When MgNiFe4O8 (space group #12) is calculated with r2SCAN+U, the magnitude of e²qQ/h at the Ni site is 7.15 MHz and the highest-frequency Ni NQR line is 3.58 MHz.
We ran r2SCAN+rVV10 on KAg3Cl4 (space group #121) and found that its magnitude of e²qQ/h at the Cl site is 15.4 MHz and its highest-frequency Cl NQR line is 8.69 MHz.